| crystal | symmetry | case | theory | ionization potential [eV] |
|---|---|---|---|---|
| Cd3Zn2S5 (cadmium zinc sulfide) | C2, monoclinic | (100) slab, 13.4 Å slab | HISS | 7.07 |